Simulation summary

[PBE+D3(BJ)] MoSSe (Cm), +1% isotropic strain within the (100) plane: theoretical smallest direct gap = 1.145 eV
[HSE06@PBE] HgSiN2 (I-42d), at 2.5 gigapascals: theoretical smallest direct gap = 2.381 eV